* AlB2-type B2V: GGA-PBEsol near-Fermi-level density of states (DOS, window half-width ≈ 0.2 eV) 0.389 states/eV per atom, mean carrier speed at the Fermi energy 5.067 10⁵ m/s, G_Hill 253.7 GPa, Young's modulus (Voigt–Reuss–Hill average) 593.5 GPa, elastic stiffness c11 707.4 GPa, elastic stiffness c12 127.8 GPa; vs measured: Young's modulus 510 GPa
* CoFe4Ni2Pd (Amm2): PET-OMat-S (machine-learned potential) (remark: without LO-TO splitting) top zone-centre optical mode 279 cm⁻¹
* AsGa2P (P3m1), -3% biaxial strain parallel to (10-10), zero out-of-plane strain: GGA-PBEsol wavenumber of the lowest-lying optical phonon at the Brillouin zone centre (negative if imaginary) 52.79 cm⁻¹
* NiCuSn3 (P3m1): BLYP near-Fermi-level density of states (DOS, window half-width ≈ 0.2 eV) 0.534 states/eV per atom
* FeHfTa2 (P4/mmm): r²SCAN+rVV10 net magnetization 0.21 μB/atom
* AgCo (P-6m2), uniaxial [11-20] strain of -1.2%: DFT-LDA mean lateral strain ε_lat 0.424 %
* As3In5Sb2 (C2): GGA-PBEsol mean atomic volume 30.6 A^3/atom
* Al2LaLuO6 (I-42m): r2SCAN meta-GGA calculated smallest direct gap 4.398 eV
* Mn2O7Ta2 (Fd-3m), ε_biax = +0.8% in the (001) plane: GGA-PBE (remark: not the ground state) D_calc 6.935 g cm⁻³, nearest-neighbor distance averaged over all atoms 2.051 Å, min. Mn–1NN distance 2.247 Å, longest center-to-vertex distance in the Mn coordination polyhedron 2.247 Å, relative change in the (001) interplanar spacing -0.535 %
* Mn2NaO3 (R-3m): r2SCAN meta-GGA net magnetization 1.30 μB/atom
* MoN2Ti2V (Imm2), uniaxial [010] strain of -1%: r2SCAN meta-GGA longest center-to-vertex distance in the Ti coordination polyhedron 2.106 Å, mean lateral strain ε_lat 0.329 %
* L12 Ni3Pd, non-spin-polarized: GGA-PBE mean atomic volume 12.0 A^3/atom